Simulation summary

[optB88-vdW//rev-vdW-DF2] WOI3 adsorbed on Si-terminated tetragonal WSi2(112) (remark: the same calculation in rev-vdW-DF2 missed its lab check on binding energies; the surface itself rearranges; some starts fell apart, so it may be short-lived): ΔG_ads (harmonic approximation, 200 °C, 10 Pa) = -2.08 eV, ΔG_ads (harmonic approximation, 300 °C, 10 Pa) = -1.77 eV, ΔG_ads (harmonic approximation, 400 °C, 10 Pa) = -1.45 eV
[PBEsol ΔSCF on r²SCAN+rVV10 geometries] TiN(111) covered by 2/3 ML O + 1/3 ML OH, both on the N sites that continue the bulk lattice, N atom (in C6H20N3Sn, which has no bond to the surface; bonded to 2 C and Sn) of reacted Sn(NMe2)4 (split into C6H20N3Sn (with H2 from the slab, with no bond to the surface) and C2H7N (with H from the slab, with no bond to the surface)), adsorbed at an areal density of 1.08/nm² (remark: its lab check passed, but had no case like this; an idealized termination; other products may be lower; the hole is probably overscreened in this small cell; a charge-transfer final state, so the main line may lie higher): binding energy Eb of the nitrogen 1s level with respect to the Fermi energy after calibration to one experimental line = 398.75 eV, N 1s chemical shift referenced to the substrate's own N 1s line = 1.32 eV
[rev-vdW-DF2] reaction Ru(CH3)Cp(CO)2(g) → Ru(s) + 5 C(s) + CO2(g) + 2 CH4(g) (remark: this method missed its lab check, putting depositions too far uphill): electronic contribution to the reaction energy = -3.64 eV, reaction free energy at 200 °C with each gas at 1 bar = -4.60 eV, reaction free energy at 300 °C with each gas at 1 bar = -4.79 eV, reaction free energy at 400 °C with each gas at 1 bar = -4.96 eV
[HSE06-D3//r²SCAN+rVV10] O2 adsorbed on bare β-Si3N4(0001), coverage 0.67 per nm², reacted: split into O (on N and Si) and O (on Si), 1 O-O bond opened (remark: not checked against measurements; the surface is metastable, as it has a lower form; other products may be lower): reactive adsorption energy from the gas (negative if exothermic) = -2.45 eV
[ωB97M-V//ωB97X-D3(BJ)] gas-phase dissociative electron attachment e⁻ + SiCl3(OiPr) → SiCl2(OiPr) + Cl⁻ (remark: not checked against measurements): thermodynamic threshold (T = 0 K) = 1.32 eV
[PBEsol + Landauer transport] Ru-doped Σ13 (431)[1̄11] symmetric tilt grain boundary of bcc Mo, on Mo sites, solute coverage 0.99 atoms/nm² (remark: the same calculation in r2SCAN missed its lab check on pure metals' clean boundaries; may not be converged): solute-induced increase in specific grain boundary resistance = 0.016 fΩ m², RA = 0.787 fΩ m², average reflection probability R = 49.1 %, area-normalized Landauer conductance = 0.6245 ×10¹⁵ S/m²
[r²SCAN+rVV10//rev-vdW-DF2] *SiCl2SiCl3 → *SiCl3 + *SiCl2 on the Si-terminated (111) facet of C54-TiSi2 (remark: the same calculation in rev-vdW-DF2 missed its lab check): energy barrier for the surface reaction from the adsorbed initial state = 0.58 eV
[r²SCAN ΔSCF] amorphous indium-gallium oxide (1:1 In:Ga), O atom (neighbours Ga at 1.84 Å (which has 4 O), Ga at 2.01 Å (5 O), In at 2.08 Å (6 O); 2.77 Å from the defect) at an O vacancy (charge +2; the missing O was bonded to 2 In and 1 Ga; nearest metals In at 2.1 Å, In at 2.4 Å, Ga at 2.6 Å, Ga at 3.6 Å and In at 3.7 Å) (remark: not checked against measurements; a learned potential made the glass; includes a lasting rearrangement of the glass; without the cell's charged background, about 0.2 eV higher per unit of positive charge): O 1s BE shift vs. mean O BE of the defect-free film = -0.61 eV
[scalar-relativistic MP2] iron–barium neutral-atom pair in isolation, lowest electronic state found, relative to the separated-atom limit (remark: not checked against measurements): interaction energy at a separation of 0.4 Å = 4192.3 eV, interaction energy at a separation of 0.45 Å = 2983.1 eV, interaction energy at a separation of 0.5 Å = 2126.0 eV, interaction energy at a separation of 0.6 Å = 1148.1 eV, interaction energy at a separation of 0.7 Å = 671.4 eV, interaction energy at a separation of 0.8 Å = 404.0 eV
[RPBE + transition-state theory with r²SCAN vibrations] CaSi in Cmcm, Ca-rich by 0.2 at.% (remark: the same calculation in r2SCAN missed its lab check on diffusion in compounds; a lower path may exist): Ea(Df.u., ∥ a, 300 °C) for net transport of whole formula units, non-tracer = 3.49 eV, log10 Da of whole formula units (Da in cm²/s, net transport along a, not tracer) at 100 °C = -45.2, log10 Da of whole formula units (Da in cm²/s, net transport along a, not tracer) at 300 °C = -29.6, log10 Da of whole formula units (Da in cm²/s, net transport along a, not tracer) at 400 °C = -25.0
[spin-polarized r²SCAN+rVV10 on geometries relaxed without spin] short-circuited SrRuO₃/PbTiO₃/SrRuO₃ (001) capacitor with a tetragonal P4mm film and SrO-terminated electrodes, 17 cation planes thick, ending in TiO2, cubic perovskite SrRuO3 strained to fit the film, abrupt single-domain model, with Zr in place of all the outermost cations at its top interface, at the bottom electrode (remark: the same calculation in r2SCAN+rVV10 missed its lab check; sensitive to spin; a band edge is near the Fermi level in r2SCAN+rVV10, so carriers may spill into the film; carriers spilled into the film in r2SCAN+rVV10, so barriers and fields reflect a pinned band edge, not the interface; includes any change in the interface's bonding): electron barrier change ΔΦn upon polarization switching (away from the electrode minus toward it) = 1.89 eV
[r²SCAN+rVV10] W self-adatom on W(110) with 25 at.% Sn in the outermost layer (remark: not checked against measurements; the added element's arrangement is assumed): lowest hopping diffusion barrier = 2.331 eV, energy barrier for the exchange mechanism with a surface atom = 2.019 eV
[B2GP-PLYP-D3(BJ)//ωB97X-D3(BJ)] gas-phase dissociative ionization e⁻ + Au(CNMe) → Au + CNMe⁺ + 2 e⁻, CNMe: methyl isocyanide (remark: not checked against measurements): thermodynamic threshold (T = 0 K) = 12.29 eV
[harmonic transition-state theory on rev-vdW-DF2] transfer of one Cl atom from adsorbed cyclo[C(CH₂CH₃)(SiCl)CHCHCHCH] to the surface, giving cyclo[C(CH₂CH₃)(Si)CHCHCHCH]*, on the silicon-terminated (111) facet of CoSi₂ (remark: this method missed its lab check on barriers; the saddle has no imaginary mode on a rigid slab; a lower path, on which other bonds change too, may exist; the barrier may be too low, as DFT didn't follow the whole path): log10 of the forward rate coefficient in s⁻¹ at 200 °C = 3.1, log10 of the forward rate coefficient in s⁻¹ at 300 °C = 4.8, log10 of the forward rate coefficient in s⁻¹ at 400 °C = 6.0, log10(k_rev/s⁻¹) at 300 °C, per site at unit coverages = 3.6
[ωB97X-D3(BJ)] gaseous TeHI⁺, doublet, cation of: hydridoiodotellurium: q_Hirshfeld(Te) = 0.61 e, q_Hirshfeld(H) = 0.08 e, q_Hirshfeld(I) = 0.32 e, net Hirshfeld spin population at the Te site = 0.71, net Hirshfeld spin population at the H site = 0.01, net Hirshfeld spin population at the I site = 0.28
[HSE06] ordered Hf₀.₅Zr₀.₅O₂ in P1̄, Au(Hf) center, alloy with an ordered atomic arrangement (remark: spin-orbit coupling matters here, and is left out; less sure for a partly filled d or f shell; a charge may not be stable; the host's gap may be too narrow): trap level Et − Ev (-2/-1) = 3.34 eV, trap depth Ec − Et (-2/-1) = 2.11 eV, trap level Et − Ev (-3/-2) = 3.49 eV, trap depth Ec − Et (-3/-2) = 1.96 eV